{"formula": "orthorhombic Ba₂Ti₂O₅", "sg": "Pmmm, orthorhombic", "xc": "r2SCAN+U", "unscreened plasma energy of the conduction electrons [eV]": 2.22, "minimum unscreened plasma energy over polarizations [eV]": 1.09, "energy of the lowest plasmon mode [eV]": 0.78, "onset of interband transitions [eV]": 0.72, "width of the transparent region above the plasmon frequency [eV]": 0.00, "solar absorptance of an opaque sample [%]": 79}
{"formula": "orthorhombic Sc₆Rh₅Pt", "sg": "Cmmm, orthorhombic", "xc": "DFT (r2SCAN)", "unscreened plasma energy of the conduction electrons [eV]": 4.54, "minimum unscreened plasma energy over polarizations [eV]": 4.17, "energy of the lowest plasmon mode [eV]": 11.13, "plasmonic figure of merit −ε′/ε″ at 633 nm": 0.64, "solar absorptance of an opaque sample [%]": 40, "T_vis of a 10 nm film [%]": 48}